Calculated properties

trigonal AuPt2Ba6 (space group P-31m), neutral Ba-site vacancy (V_Ba), 27-atom host supercell by r²SCAN -> mean outward shift of the defect site's first shell of neighbours 0.077 Å, largest shift of a host atom 0.165 Å
ZrTaC (space group C2/m), (110) surface, 9.1 Å film by r²SCAN -> density of states within about 0.2 eV of the Fermi level 0.659 states/eV per atom
In4GaAs2Sb3 (space group Imm2), (100) surface, 6.7 Å film by mTASK -> ionization potential 4.67 eV
rhombohedral Zn3Cd2S2Te3 (space group R3m) by r²SCAN -> formation energy -0.63 eV/atom
orthorhombic Cu7Ag (space group Fmmm), substitutional Li impurity at the Ag site (Li_Ag), 1/4 substitution by LDA (remark: doubtful: it includes the strain energy of another functional's geometry) -> substitution energy -0.53 eV
tetragonal InRh2Pu2 (space group P4/mbm), (100) surface plane, 7.4 Å thick by GGA-PBEsol -> mean distance to the nearest neighbour 2.702 Å, distance between the film's outermost nuclei 6.115 Å, shortest distance between two atoms 2.672 Å
tetragonal Ga4MnTi (space group P4/mmm) by r²SCAN+rVV10 -> density of states within about 0.4 eV of the Fermi level 0.274 states/eV per atom
HfNb2C3 (space group P-3m1), (10-10) surface, 11.0 Å film by LDA -> calculated band gap 0.00 eV
monoclinic NiFeSe4 (space group C2/m), isolated sheet, 1L nanosheet by rMS-RPBEl (remark: doubtful: it includes the strain energy of another functional's geometry) -> formation energy -0.21 eV/atom
monoclinic Sb2TaVO8 (space group Cm) by MS0 -> volume 13.2 Å³/atom
Zr4C2SbS (space group P-6m2) by PET-OMat-S (machine-learned potential) -> formation energy -1.12 eV/atom
MgMn2Cl6 (space group C2/m) by HSE06 (remark: not the ground state; doubtful) -> electron effective mass 1.26 m_e